cubic Ag (space group Fm-3m), C bound to a monovacancy, C coordinated by 6 Ag by DFT (r2SCAN) -> shortest C-Ag distance 2.16 Å, distance of C from the nearest ideal Ag site (an occupied one) 2.03 Å, distance of C from the nearest vacated Ag site 3.5 Å